Calculated properties

* triclinic Cd3Hg2Se6Zn (P1): HSE06 volume 28.1 Å³ per atom
* cubic Mo3Rh (Fm-3m): MS2 volume 15.2 Å³ per atom